Simulation summary

Ag_Ir substitutional defect in amorphous Ir₄₅Ta₅₅, mean over sites by PBEsol on r2SCAN geometries (remark: not checked against measurements; a learned potential made the glass; only 2 sites gave a value; sites were chosen for an easy hop of the host's atom) => attractive interaction energy with a neighbouring Ir vacancy (negative if repulsive) 0.01 eV, barrier to jump into a neighbouring Ir vacancy 0.79 eV